When a Pb_Mg center in tetragonal magnesium fluoride is calculated with r2SCAN, the Pb–F nearest-neighbour bond length for charge +2 is 2.05 angstrom, the Pb dopant offset from the lattice site at q = +2 is 0.01 angstrom, the Pb–F nearest-neighbour bond length for charge 0 is 2.29 angstrom, the Pb dopant offset from the lattice site at q = 0 is 0.23 angstrom, the Pb–F nearest-neighbour bond length for charge -1 is 2.32 angstrom and the Pb dopant offset from the lattice site at q = -1 is 0.09 angstrom.